compound	symmetry	method	result
FeCoPtNi	#47	GGA-PBEsol	lattice constant a 3.583 Å; lattice constant b 3.608 Å; lattice constant c 3.685 Å; density 12.85 g/cm³; mean distance to the nearest neighbour 2.542 Å; shortest distance from Co to its first shell of neighbours 2.542 Å
GeZnO2	P4mm	LDA	volume 13.9 Å³/atom